DFT results

Crystal  Symmetry  System  Functional  Remark  Result
PbMgLa2O5  Immm  -  PBEsol  -  directionally averaged hole effective mass (harmonic mean) 0.905 m₀
F₃GeH  P6₃  under 8 GPa  TASK  -  directionally averaged hole effective mass (harmonic mean) 2.302 m₀
C7H6N2  P21  at 1.5 GPa  SCAN+rVV10  doubtful  directionally averaged hole effective mass (harmonic mean) 4.892 m₀
Pb₅Se₃Te₂  R-3m  -  PBEsol  doubtful  directionally averaged hole effective mass (harmonic mean) 0.103 m₀
HgS₂TeZn₂  I-4m2  under 6 GPa  optB86b-vdW  -  directionally averaged hole effective mass (harmonic mean) 0.165 m₀
pyrochlore-type La₂O₇Zr₂  -  ε_biax = -2% in the (001) plane  SCAN  -  directionally averaged hole effective mass (harmonic mean) 0.821 m₀
Ge₃Mg₂O₆Zn  Pm  -  r²SCAN+rVV10  -  directionally averaged hole effective mass (harmonic mean) 1.298 m₀; median optical excitation energy 6.348 eV
Ga₂STe  R3m  under uniaxial strain of -1% in the [1-100] direction  rev-vdW-DF2  doubtful  directionally averaged hole effective mass (harmonic mean) 0.363 m₀
Cd₄PbS₃Se₂  Imm2  -  r²SCAN+rVV10  -  directionally averaged hole effective mass (harmonic mean) 1.494 m₀
CaIrO3-type Al₂O₃  -  -  r²SCAN  -  directionally averaged hole effective mass (harmonic mean) 1.040 m₀
CSe2  P42/mnm  at 3 GPa  r²SCAN+D4  doubtful  directionally averaged hole effective mass (harmonic mean) 0.542 m₀
BaGa₂Se₄  Cccm  ε_biax = +0.75% in the (010) plane  LDA  -  directionally averaged hole effective mass (harmonic mean) 0.570 m₀
GeOSr₃  Pnma  -  r²SCAN  -  directionally averaged hole effective mass (harmonic mean) 0.194 m₀
dolomite (C₂CaMgO₆)  -  under uniaxial strain of +1.6% in the [11-20] direction  r²SCAN  doubtful: two programs disagree under PBEsol  directionally averaged hole effective mass (harmonic mean) 4.349 m₀
chalcopyrite MgSiP2  I-42d  -4.5% uniaxial strain along [110], other dimensions held  MS-B86bl  -  directionally averaged hole effective mass (harmonic mean) 0.414 m₀
alpha-tetrathiafulvalene (C6H4S4)  P21/c  at 0.5 GPa  rVV10  -  directionally averaged hole effective mass (harmonic mean) 1.950 m₀
InO₄V  I4₁/a  -  r²SCAN  doubtful  directionally averaged hole effective mass (harmonic mean) 1.897 m₀
Bi₄CaCs₄Mg₂Sr  P1  -  PBEsol  doubtful  directionally averaged hole effective mass (harmonic mean) 1.870 m₀
AlLaO₆ScY  R3  -  PBEsol  -  directionally averaged hole effective mass (harmonic mean) 1.796 m₀
SnSO3  P21/m  -  TPSS  -  directionally averaged hole effective mass (harmonic mean) 1.114 m₀
CaKO₄P  P2₁/c  -  PBEsol  doubtful  directionally averaged hole effective mass (harmonic mean) 6.174 m₀
S₃Se₃Sn₂Zr  Cm  -  r²SCAN+D3(BJ)  -  directionally averaged hole effective mass (harmonic mean) 0.368 m₀
BrCl₆Cs  C2/m  -  WC  -  directionally averaged hole effective mass (harmonic mean) 1.209 m₀
Al₄As₄InSb  R3m  ε_biax = +1% in the (0001) plane  SCAN  -  directionally averaged hole effective mass (harmonic mean) 0.241 m₀